First-principles data

[SOGGA11] cubic K₂MnF₆, strontium on the potassium site (SrK), 1 in 8 (remark: doubtful: it includes the strain energy of another functional's geometry): substitution energy = -1.8 eV
[r2SCAN] As1 Cl1 Se1, 2D form (remark: doubtful): electron affinity = 4.1 eV
[BEEF-vdW] Ag1 In1 Se3 Zn1 (010) surface (space group Cm), 6.2 Å film: ionization potential = 5.7 eV
[LDA] V (space group Im3̄m), platinum at a substitutional site (Pt(V)), 12.5% Pt: density of states within about 0.4 eV of the Fermi level = 1.048 states/eV per atom
[r2SCAN] Al2 Co1 Mn1 (space group Fm3̄m), neutral aluminum-site vacancy (VAl), 32-atom cell, from the pure elements: formation energy = 1.0 eV
[PBEsol] Au1 La2 Ni2 (100) surface (space group Cmmm), 7.8 Å film: density of states within about 0.2 eV of the Fermi level = 0.809 states/eV per atom
[HSE06] Rh2O3(II)-type Fe₂O₃ (100) surface, 6.9 Å film (remark: doubtful): theoretical band gap = 0.6 eV [experiment: bulk Fe2O3 (hematite, R-3c): band gap = 2.2 eV (direct)]
[LDA] Ca1 O6 Ru1 Sr2 (space group P2₁/c), bismuth on the ruthenium site (BiRu), 1 in 4: density of states within about 0.4 eV of the Fermi level = 0.408 states/eV per atom, spin polarisation near the Fermi level = 34.25 %, net spin moment of the cell = 4.185 μB, largest spin moment on one atom = 0.818 μB